Computed values

Compound	Space group	Case	Theory	Remark	Result	observed
triclinic PbY3GeSi2	P-1, triclinic	-	PET-OMAD-S (machine-learned potential)	-	Debye characteristic temperature from elastic data 258.8 K	-
monoclinic BaH4O2Br2	C2/c, monoclinic	S substituting for O (SO), 1 out of 16	DSH	-	calculated max. energy gap near EF 7.253 eV; calculated energy of the lowest unoccupied state relative to the highest occupied state 7.253 eV	-
rocksalt AlN	-	-	GGA-PBEsol	-	shear modulus (VRH average) 229.0 GPa; aggregate Young's modulus Y (VRH) 532.7 GPa; elastic stiffness c11 456.1 GPa; elastic stiffness c12 167.4 GPa; elastic stiffness c44 312.0 GPa; Poisson's ratio from the Hill-averaged bulk and shear moduli 0.163	AlN (P63mc): shear modulus 126 GPa (ceramic, hot-pressed), Poisson's ratio 0.237 (ceramic, sintered, 4-6 um grains, 1-2% voids); AlN (phase not stated): Young's modulus 300 GPa (ceramic, solid-phase sintered)
rhombohedral ordered AlAs0.5Sb0.5	R-3m, rhombohedral	neutral missing Al atom (VAl), 28-atom supercell	r²SCAN+SOC	-	near-Fermi-level density of states (DOS, window half-width ≈ 0.4 eV) 0.302 states/eV per atom	-
Nb2HfSi2	-	(100) surface slab, ~10 Å thick, indexed on the ordered crystal's axes	vdW-DF-cx	-	near-Fermi-level density of states (DOS, window half-width ≈ 0.2 eV) 0.774 states/eV per atom	-
monoclinic SnZrS3Te	Cm, monoclinic	-	rev-vdW-DF2	-	near-Fermi-level density of states (DOS, window half-width ≈ 0.4 eV) 0.185 states/eV per atom	-
tetragonal Zn2Hg2Se3Te	P-4m2, tetragonal	neutral F interstitial (F(i)), 32-atom supercell	r²SCAN	doubtful	total spin magnetic moment of the cell 0.141 μB; maximum local spin moment 0.105 μB	-
PdGaAl	I4mm	(100) surface, 6.7 Å film	HISS	-	electron work function 4.7 eV	-
(101)-oriented tetragonal GaAuSe2 surface	P42/m, tetragonal	8.8 Å slab	HSE06	-	calculated minimum direct energy gap 3.036 eV	-
monoclinic Hf3S2SeTe3	Cm, monoclinic	isolated sheet, 1-layer	rev-vdW-DF2	-	near-Fermi-level density of states (DOS, window half-width ≈ 0.2 eV) 0.190 states/eV per atom	-
trigonal Sn8Cu5Au3	P3m1, trigonal	neutral missing Au atom (VAu) (site 1 of 3), 48-atom supercell	BEEF-vdW	-	near-Fermi-level density of states (DOS, window half-width ≈ 0.4 eV) 0.363 states/eV per atom	-
Al2Ni2Co	-	(001) surface slab, thickness: approx. 7 Å, indexing: ordered cell, substitution: Ag for outermost Ni	HSE12s	-	near-Fermi-level density of states (DOS, window half-width ≈ 0.2 eV) 0.265 states/eV per atom; spin polarization near the Fermi level -10.86 %; maximum local spin moment 1.618 μB	-
monoclinic ReSrO3	C2/m, monoclinic	-	GGA-PBEsol	-	Debye characteristic temperature from elastic data 322.6 K	-
orthorhombic NiCoRu6W8	Cmmm, orthorhombic	-	SevenNet-l3i5 (machine-learned potential)	-	transverse elastic wave velocity in the polycrystal 2.154 km s⁻¹; Debye characteristic temperature from elastic data 295.7 K	-
Mo5CuAl2	P-4m2	neutral Mo-on-Cu antisite, 32-atom cell	HSEsol	-	near-Fermi-level density of states (DOS, window half-width ≈ 0.4 eV) 0.439 states/eV per atom	-
trigonal Al2Rh2Ge	P-3m1, trigonal	-	HISS	-	calculated Eg 0.0 eV	-
Sc3SeS2	Immm	neutral Se vacancy, 30-atom cell	r²SCAN+SOC	-	near-Fermi-level density of states (DOS, window half-width ≈ 0.4 eV) 0.565 states/eV per atom	-
ZrS3	P21/m	-	rev-vdW-DF2	-	bulk modulus K 42 GPa	-
monoclinic SiO2	C2/m, monoclinic	As substituting for O (AsO) (site 8 of 8), 1 out of 24	HSE06	-	lattice constant a 10.24 angstrom; b 15.42 angstrom; c-axis lattice parameter 8.867 angstrom; average distance from the dopant site to its 2 nearest neighbors 2.310 angstrom; relative variation of the volume per atom -0.100 %	-
(010)-oriented orthorhombic Al4Co2Ru3Ta surface	Amm2, orthorhombic	8.4 Å slab	BEEF-vdW	-	near-Fermi-level density of states (DOS, window half-width ≈ 0.2 eV) 0.611 states/eV per atom; spin polarization near the Fermi level -0.73 %; maximum local spin moment 0.452 μB	-
(100)-oriented tetragonal CuBaAs surface	I41md, tetragonal	6.6 Å slab	optPBE-vdW	-	electron work function 3.4 eV	-
monoclinic HfS3	P21/m, monoclinic	Rh substituting for Hf (RhHf), 1 out of 8	rVV10	-	energy of substitution 5.1 eV	-
(100)-oriented tetragonal GaAu2LaSi surface	P4/nmm, tetragonal	10.8 Å slab	HISS	-	calculated Eg 0.0 eV	-
tetragonal AlCuBaSi2	I-4m2, tetragonal	-	r²SCAN	-	enthalpy of formation -0.3 eV/atom	-
(110)-oriented cubic PtSnGe surface	F-43m, cubic	6.6 Å slab	HISS	doubtful: it includes the strain energy of another functional's geometry	surface formation energy 0.8 J/m2	-
tetragonal Ga4Si2SeS	I-4, tetragonal	-	HSE06	-	Debye characteristic temperature from elastic data 360.4 K	-
V2CrS6	P-1	Mo substituting for Cr, 1 in 4	rVV10	-	lattice constant a 3.265 angstrom; b 7.028 angstrom; c-axis lattice parameter 7.785 angstrom; average distance from the dopant site to its 6 nearest neighbors 2.461 angstrom; relative variation of the volume per atom 1.722 %	-
(100)-oriented monoclinic Ir2Ca3B surface	C2/c, monoclinic	4.5 Å slab	r²SCAN	-	calculated Eg 0.0 eV	-
(010)-oriented monoclinic ZnCd2S2Te surface	Cm, monoclinic	4.1 Å slab	LDA	-	E_vac − E_CBM 3.7 eV	-
(100)-oriented orthorhombic V2HfP surface	Cmcm, orthorhombic	8.3 Å slab	HSE06	-	near-Fermi-level density of states (DOS, window half-width ≈ 0.2 eV) 0.525 states/eV per atom	-
(11-20)-oriented rhombohedral GaVO2 surface	R-3m, rhombohedral	5.5 Å slab	PBEsol+DMFT	-	largest local d moment surviving at long times in the paramagnet 0.256 μB; maximum short-time (τ = 0) d-shell moment 1.690 μB; effective mass enhancement 1.287	-
orthorhombic Cd2Zn2STe3	Cmm2, orthorhombic	-	HSE06	-	enthalpy of formation -0.6 eV/atom	-